Task: estimate the WC result for MnFe2Pd4Pt5 [Pmm2, orthorhombic].
Answer: net spin moment 1.08 Bohr magnetons per atom

Q: What does vdW-DF2 give for CdHgBe3Se5 [Imm2, orthorhombic] (-1.2% strain applied along the [100] axis)?
A: The harmonic mean of the directional hole effective masses is 0.335 m₀.

Q: What does GGA-PBE give for YGaN2 [P3m1, trigonal] (+2.4% biaxial strain in (0001), no Poisson relaxation) (remark: doubtful)?
A: The average high-frequency dielectric constant is 7.729.

Task: estimate the optB88-vdW result for GaAlP2 [P-4m2, tetragonal].
Answer: bulk modulus 80 GPa

Q: What does SevenNet-l3i5 (machine-learned potential) give for SnHf2SiO8 [Pmmm, orthorhombic]?
A: The maximum phonon frequency at Γ (simulation cell) is 858.9 cm-1 and the relative energy E_rel (reference: Immm ordering) is 78.79 meV/atom.

Q: What does optB88-vdW give for TaW3S8 [Pmm2, orthorhombic] (at 8 GPa)?
A: The density of states N(E) averaged over approximately EF ± 0.4 eV is 0.212 states/eV per atom.

Q: What does GGA-PBEsol give for rocksalt CaTe [Fm-3m, cubic]?
A: The static relative permittivity is 12.4.

Q: What does GGA-PBE give for Li4AgBr5 [I4/mmm, tetragonal]?
A: The theoretical minimum vertical band gap is 3.315 eV.